Calculated properties

crystal & system & functional & remark & result \\
\hline
α-cristobalite SiO$_{2}$(101) with 4.9 single Si-OH groups per nm² & reaction O-Co(C5H5)* + H2O → O-Co(OH)* + CpH (co-reactant's ligand exchange; following O-H* + CoCp2 → O-Co(C5H5)* + CpH; the grafted Co is bonded to one O and one OH of the surface), 1.63 nm² cell & transition-state theory on ωB97M-V//r2SCAN+rVV10 & r2SCAN+rVV10 missed its lab check on barriers; a spin crossing wasn't calculated; the products lie above the transition state; the reference surface isn't in its lowest form; the reference surface relaxed to a lower form & log rate (base 10, s⁻¹ per free site) with the gas at 1 Torr as the initial state, at 100 °C -4.8; log rate (base 10, s⁻¹ per free site) with the gas at 1 Torr as the initial state, at 200 °C -3.5; log rate (base 10, s⁻¹ per free site) with the gas at 1 Torr as the initial state, at 300 °C -2.5; log rate (base 10, s⁻¹ per free site) with the gas at 1 Torr as the initial state, at 400 °C -1.9 \\
a-InGaZnO$_{4}$ & O atom (bonded to 1 In and 2 Zn; to 1 In and 3 Zn without the defect; 2.36 Å from the defect) at an O vacancy (charge +2; the missing O was bonded to 1 Ga and 3 Zn; nearest metals Zn at 2.1 Å, Zn at 2.1 Å, Ga at 2.1 Å, Zn at 2.3 Å and Ga at 3.1 Å) & LAK on r2SCAN geometries & such values missed their lab check; a learned potential made the glass & C_Q (e²qQ/h) of ¹⁷O 2.81 MHz \\